{"compound": "CdHgSnGeAs4", "space_group": "I-4", "method": "HSE", "calculated E_g [eV]": 0.00}
{"compound": "GaGdO3", "space_group": "R-3c", "system": "lattice fixed to that of GdAlO3", "method": "LDA+U", "calculated E_g [eV]": 4.99}
{"compound": "AlIn2N3", "space_group": "P-3m1", "system": "under an applied pressure of 3 GPa", "method": "LDA", "calculated E_g [eV]": 1.27}
{"compound": "Ag5Co", "space_group": "P4/mmm", "method": "r2SCAN+rVV10", "calculated E_g [eV]": 0.00}
{"compound": "V3As", "space_group": "Pm-3n", "system": "on the lattice of V3P", "method": "HSE", "calculated E_g [eV]": 0.00, "measured": "unstrained V3As (A15, Pm-3n): band gap 0 eV (a metal, no gap)"}
{"compound": "Bi2O2Se", "space_group": "I4/mmm", "system": "+1% uniaxial strain along [001]", "method": "TM", "calculated E_g [eV]": 0.61}
{"compound": "Cd3SeTe2", "space_group": "P6_3mc", "method": "r²SCAN", "calculated E_g [eV]": 0.76}
{"compound": "Zn4S2SeTe", "space_group": "Pm", "system": "+0.8% [100] uniaxial strain", "method": "GGA-PBEsol", "calculated E_g [eV]": 0.86}
{"compound": "OsYNaH6", "space_group": "F-43m", "system": "under an applied pressure of 4 GPa", "method": "HSE", "calculated E_g [eV]": 4.19}
{"compound": "Pb3O4", "space_group": "Pbam", "system": "+1.5% biaxial strain in the (100) plane", "method": "M06-SX", "calculated E_g [eV]": 2.08, "measured": "Pb3O4 (P42/mbc): band gap 2.1 eV (n-type)"}
{"compound": "TaNb5Co2", "space_group": "I4/mmm", "method": "MS-PBEl", "calculated E_g [eV]": 0.00}
{"compound": "MgAg2SnTe4", "space_group": "I-4", "system": "+1.2% uniaxial strain along [100]", "method": "HSE", "calculated E_g [eV]": 1.12}